Simulation summary

compound, case, theory, remark, segregation energy E_seg relative to the centre of the film (negative if favourable) [eV per La]
"free-standing HfO2 slab (parent phase: tetragonal P42/nmc, orientation: (101), cation layers: 6)", "indices referred to a 3.6 × 3.6 × 5.2 Å cell, clean surfaces, 2 La substituting for Hf and 1 O vacancy per 45 Å² surface cell, dopants in the second cation layer from the surface", PBEsol on r2SCAN+rVV10 geometries, the same calculation in r2SCAN+rVV10 missed its lab check; the doped film is only metastable; includes the doped film's leaving its phase with the dopants in the middle, 0.114